Computed values

1. diffusion of the interstitial C along the Σ3 (111)[1-10] symmetric tilt grain boundary in fluorite NiSi2: r2SCAN (remark: not checked against measurements; some host atoms leave their sites in the lowest form) point-defect segregation energy from bulk NiSi2 (negative if exothermic) -1.34 eV